At the r2SCAN level, an oxygen divacancy (VO–VO) in baddeleyite-type hafnia (O sites with 3 Hf ligands, mean bond length 2.08 Å, and 3 Hf ligands, mean bond length 2.08 Å, net spin moment 1 μB when the charge is +3 and 0 μB when it is +2) (remark: the pair isn't bound at some charges; such energies were too low in their lab check) shows a vertical emission energy for radiative capture of an electron by the defect in charge state +3 of 1.08 eV and an E_opt (vertical), electron photoionization to the conduction band from charge +2 of 2.88 eV.
At the DD-r2SCAN level, the Bi–Te complex (BiSi–TeSi) in c-silicon (net spin moment: 0 μB for charge +3, 1 μB for charge +2) (remark: one charge is never the lowest (negative U); the pair isn't bound at some charges; such values missed their lab check) shows a vertical emission energy for radiative capture of an electron by the defect in charge state +3 of 0.93 eV and a vertical hole photoionization energy of the defect in charge state +3 of 0.21 eV.
At the DD-r2SCAN level, the Be–vacancy complex (BeGa–VO) in β-gallium(III) oxide (space group C2/m) (mean bond lengths 1.84 Å to the 4 O neighbours of the Ga site and 1.91 Å to the 3 Ga neighbours of the O site, net magnetization 1 μB at charge 0 and 0 μB at charge -1, metastable configuration of charge -1) (remark: one charge is never the lowest (negative U); the host also self-traps holes; such values missed their lab check) shows a vertical photoluminescence energy for hole capture at charge -1 of 2.56 eV.